Computed values

With r2SCAN + spin-orbit coupling + Boltzmann transport with a constant relaxation time, we obtain for bcc Sr (at the r2SCAN equilibrium geometry) (remark: the same calculation in r2SCAN missed its lab check on Hall coefficients for a constant mean free path) a normal Hall coefficient at 295 K (low field, negative for n-type conduction) of 13.3 ×10⁻¹⁰ m³/C.

With HSE06 + Boltzmann transport with a constant mean free path, we obtain for Hf6NiSb2 in P-62m (at the r2SCAN equilibrium geometry) (remark: the same calculation in r2SCAN missed its lab check; so anisotropic that a polycrystal's value can lie far from the mean) a normal Hall coefficient at 295 K (low field along a, negative for n-type conduction) of -0.345 ×10⁻¹⁰ m³/C, an initial slope dρ_H/dB of the ordinary Hall resistivity at 295 K for B ∥ c (negative if electron-like) of 79.3 ×10⁻¹⁰ m³/C and a direction-averaged ordinary low-field Hall coefficient RH at 295 K (negative for electrons) of 26.2 ×10⁻¹⁰ m³/C.

Calculations on Heusler LuPd2In in Fm-3m (at the r2SCAN equilibrium geometry) with LAK + Boltzmann transport with a constant relaxation time (remark: the same calculation in r2SCAN missed its lab check on Hall coefficients for a constant mean free path; the mean Hall coefficient's sign depends on the scattering that is assumed) yield a normal Hall coefficient at 295 K (low field, negative for n-type conduction) of 0.053 ×10⁻¹⁰ m³/C.

Calculations on Zr3O in R32 (r2SCAN structure) with LAK + Boltzmann transport with a constant relaxation time (remark: the same calculation in r2SCAN missed its lab check on Hall coefficients for a constant mean free path; so anisotropic that a polycrystal's value can lie far from the mean) yield a normal Hall coefficient at 295 K (low field along a, negative for n-type conduction) of -11.2 ×10⁻¹⁰ m³/C, an initial slope dρ_H/dB of the ordinary Hall resistivity at 295 K for B ∥ c (negative if electron-like) of -3.54 ×10⁻¹⁰ m³/C and a direction-averaged ordinary low-field Hall coefficient RH at 295 K (negative for electrons) of -8.66 ×10⁻¹⁰ m³/C.

Calculations on SrAs3 in C2/m (structure relaxed with r2SCAN, axes chosen so that a > b > c) with r2SCAN + Boltzmann transport with a constant mean free path (remark: this method missed its lab check; without dispersion, so weakly bound layers or chains may lie too far apart; its Fermi surface is small, so slight doping could change this greatly; the mean Hall coefficient's sign depends on the scattering that is assumed; the bands' parts of the mean Hall coefficient nearly cancel, so unequal scattering could change even its sign; so anisotropic that a polycrystal's value can lie far from the mean) yield a direction-averaged ordinary low-field Hall coefficient RH at 295 K (negative for electrons) of -16.7 ×10⁻¹⁰ m³/C.

With PBEsol + Boltzmann transport with a constant relaxation time, we obtain for α-TiAu (at the r2SCAN equilibrium geometry) (remark: the same calculation in r2SCAN missed its lab check on Hall coefficients for a constant mean free path; so anisotropic that a polycrystal's value can lie far from the mean) a normal Hall coefficient at 295 K (low field along a, negative for n-type conduction) of -0.048 ×10⁻¹⁰ m³/C, an initial slope dρ_H/dB of the ordinary Hall resistivity at 295 K for B ∥ c (negative if electron-like) of 1.33 ×10⁻¹⁰ m³/C and a direction-averaged ordinary low-field Hall coefficient RH at 295 K (negative for electrons) of 0.413 ×10⁻¹⁰ m³/C.

Calculations on Mg3Hg in P6_3/mmc (at the r2SCAN equilibrium geometry) with r2SCAN + Boltzmann transport with a constant mean free path (remark: this method missed its lab check; a component's sign depends on the scattering that is assumed) yield a normal Hall coefficient at 295 K (low field along a, negative for n-type conduction) of -7.91 ×10⁻¹⁰ m³/C, an initial slope dρ_H/dB of the ordinary Hall resistivity at 295 K for B ∥ c (negative if electron-like) of -0.230 ×10⁻¹⁰ m³/C and a direction-averaged ordinary low-field Hall coefficient RH at 295 K (negative for electrons) of -5.35 ×10⁻¹⁰ m³/C.

With LAK + Boltzmann transport with a constant mean free path, we obtain for LaRu3Si2 in P6/mmm (at the r2SCAN equilibrium geometry) (remark: the same calculation in r2SCAN missed its lab check; the mean Hall coefficient's sign depends on the scattering that is assumed; so anisotropic that a polycrystal's value can lie far from the mean) a normal Hall coefficient at 295 K (low field along a, negative for n-type conduction) of 2.36 ×10⁻¹⁰ m³/C, an initial slope dρ_H/dB of the ordinary Hall resistivity at 295 K for B ∥ c (negative if electron-like) of -19.2 ×10⁻¹⁰ m³/C and a direction-averaged ordinary low-field Hall coefficient RH at 295 K (negative for electrons) of -4.84 ×10⁻¹⁰ m³/C.